DFT results

Cs₃Ca₂PaTe₆ in C2/m by r²SCAN+rVV10 → electric field gradient (EFG) Vzz at calcium nuclei 0.31 ×10²¹ V/m², asymmetry parameter η of the Ca EFG tensor 0.56, modulus of the calcium nuclear quadrupole coupling e²Qq/h 0.309 MHz, highest zero-field quadrupole resonance frequency of the Ca nuclei 0.064 MHz, electric field gradient (EFG) Vzz at protactinium nuclei 2.63 ×10²¹ V/m², asymmetry parameter η of the Pa EFG tensor 0.57
Sc4RhPd2 in R-3m by r2SCAN → electric field gradient (EFG) Vzz at rhodium nuclei 0.46 ×10²¹ V/m², asymmetry parameter η of the Rh EFG tensor 0.00, electric field gradient (EFG) Vzz at palladium nuclei -2.61 ×10²¹ V/m², asymmetry parameter η of the Pd EFG tensor 0.00, modulus of the palladium nuclear quadrupole coupling e²Qq/h 41.6 MHz, highest zero-field quadrupole resonance frequency of the Pd nuclei 12.5 MHz